Simulation summary

| formula | symmetry | case | theory | result |
|---|---|---|---|---|
| GeTi3 | I4/mmm, no. 139 | - | r2SCAN meta-GGA | total magnetic moment per atom 0.00 μB per atom |
| PbCdTeO6 | P321 | - | r2SCAN meta-GGA | B0 139 GPa |
| InKTe2 | I4/mcm, no. 140 | elements: metals | r²SCAN+rVV10 | minimum site-exchange energy of two unlike atoms 2.88 eV |
| F12K8MgO3TaTl3 | I4mm, no. 107 | - | HSE06 hybrid DFT | calculated band gap 3.87 eV |
| LiSn2Te3 (001) | P4/mmm, no. 123 | - | r²SCAN+rVV10 | surface energy γ 0.27 J/m² |
| Ag4Ir4O13 | F-43m | neutral O vacancy | r2SCAN meta-GGA | net moment change per monovacancy (ΔM_vac) 0.00 μB |
| K3MoO5 | P-3m1, no. 164 | - | r²SCAN+U | B0 27 GPa |
| MnAl2O4 spinel | Fd-3m | - | r²SCAN+U+rVV10 | volume per atom 9.8 Å3/atom |
| Ge2NaO5Rb | Pna21, no. 33 | - | derived from HSE06, and from the study of self-trapping (r²SCAN, with the carrier's self-interaction removed), with any spin-orbit correction | calculated bandgap with any SOC correction, minus the depth of the hole polaron level 2.57 eV |
| Ba2CaI2O2 | I4/mmm, no. 139 | - | r2SCAN meta-GGA | density ρ 5.10 g/cc; energy relative to competing phases 84 meV atom⁻¹; cohesive energy (E_coh) 4.66 eV atom⁻¹ |
| Ca2Na3NbO6 | Fddd, no. 70 | - | DFT (PBEsol) | volume per atom 12.6 Å3/atom |
| spinel Fe2MnO4 | - | - | r²SCAN+U | modulus of elasticity in shear 65 GPa; tensile modulus 173 GPa |
| AgCdGaTe3 | Cm, no. 8 | - | HSEsol | formation energy -0.40 eV atom⁻¹ |
| B16UZr7 | P6/mmm, no. 191 | - | r2SCAN meta-GGA | maximum local moment m_max 1.49 μB; μ_0M_s 0.00 T; abs(P(EF)) 0.00 %; energy of the lowest non-ferromagnetic order relative to the ferromagnetic state -23 meV per magnetic atom |
| BaO7Ti3 | C2/c, no. 15 | - | HSE06 hybrid DFT | calculated band gap 4.13 eV |
| Ni4SiO6 | Pmma | - | r²SCAN+U | formation energy -1.71 eV atom⁻¹ |
| Ag7CmTiV7O8F32 | P1, no. 1 | - | r2SCAN meta-GGA | volume per atom 13.0 Å3/atom |
| Pd8Cu7In3 | Cmmm | (100) surface | r²SCAN+rVV10 | surface energy γ 1.73 J/m² |
| Ba3BiGe3KO14Zn2 | P21, no. 4 | - | r2SCAN meta-GGA | formation energy -2.07 eV atom⁻¹ |
| Co2Nb2NiSi3Ti (11-20) | P3m1, no. 156 | without spin polarization | r2SCAN meta-GGA | surface energy γ 2.75 J/m² |
| Au6Ba5 | Cmmm, no. 65 | neutral missing Ba atom | r2SCAN meta-GGA | net moment change per monovacancy (ΔM_vac) 0.00 μB |
| Ra3SeSi3Sn | Pnma, no. 62 | - | r²SCAN+rVV10 | total magnetic moment per atom 0.00 μB per atom |
| FeGa3Ni8 | P4/mmm, no. 123 | - | r2SCAN meta-GGA | density ρ 9.05 g/cc; energy relative to competing phases 16 meV atom⁻¹; cohesive energy (E_coh) 4.47 eV atom⁻¹; density of states at the Fermi energy 0.50 per eV per atom |
| BiFeO4 | Pnc2, no. 30 | - | r²SCAN+U | total magnetic moment per atom 0.00 μB per atom |